crystal & symmetry & case & theory & remark & result \\
\hline
HfTiGe$_2$ & Amm2 & - & vdW-DF2 & doubtful: this method may have relaxed the cell to another structure than the given one & electronic density of states near the Fermi level (within about 0.4 eV) 0.545 states/eV per atom \\
Fe$_2$Pt$_4$CuNi & P4/mmm & 1:1 superlattice & PBE & not the ground state & calculated density 15.15 g/cc; mean NN distance 2.665 Å; lattice constant a 5.523 Å; unit-cell parameter c 3.644 Å; average distance from Ni to its 12 nearest neighbors 2.693 Å; average distance from Cu to its 12 nearest neighbors 2.709 Å \\
ZrAlFe4 & Pmma & 2 + 2 superlattice & MACE-MPA-0 (machine-learned potential) & - & E$_{form}$ -0.25 eV atom⁻¹ \\
ScInN$_2$ & R$\bar{3}$m & - & PBE & - & E$_{form}$ -0.74 eV atom⁻¹ \\
PbSi$_2$Ge$_3$ & Imm2 & - & LDA & - & theoretical bandgap 0.00 eV \\
Ga$_2$TeSe & - & atomically thin sheet, parallel-stacked bilayer, Te on top of Ga & r2SCAN+rVV10 & doubtful & ionization potential 5.76 eV \\
Sc$_2$TaNbAuAg & Cm & 2:2 superlattice & SevenNet-0 (machine-learned potential) & - & average volume per atom 19.6 Å^3/atom \\
TaVNb$_2$As$_2$P$_2$ & Pmm2 & 1:1 superlattice & PET-OMAD-S (machine-learned potential) & - & average volume per atom 15.7 Å^3/atom \\
Mg$_2$SSe & R3m & - & PBEsol & - & directional harmonic mean hole mass ⟨1/m$_h$*⟩⁻¹ 0.562 m_e \\
FePdNi2 & Pmm2 & - & PBEsol & - & E$_{form}$ -0.05 eV atom⁻¹ \\
PtNiGe$_2$ & Pmn2$_1$ & - & SevenNet-l3i5 (machine-learned potential) & - & average volume per atom 15.2 Å^3/atom \\
Ga$_4$PAsBiSb & Cm & 2:2 superlattice & r2SCAN & - & E$_{form}$ -0.22 eV atom⁻¹ \\
HfSeTe & - & atomically thin sheet & PBE+D3(BJ) & - & electronic density of states near the Fermi level (within about 0.2 eV) 0.223 states/eV per atom \\
titanium(IV) telluride & - & atomically thin sheet, bilayer, 0° twist, Te over deeper-lying Te & PBE+D3(BJ) & - & electronic density of states near the Fermi level (within about 0.2 eV) 0.469 states/eV per atom; interlayer binding energy E$_b$ of the two sheets 0.602 J/m² \\
Zr2TaNbC2N2 & Pc & 2 + 2 superlattice & PBEsol & - & average volume per atom 11.5 Å^3/atom \\
PdPtGeSi & Pm & 1:1 superlattice & MACE-MPA-0 (machine-learned potential) & - & average volume per atom 15.8 Å^3/atom \\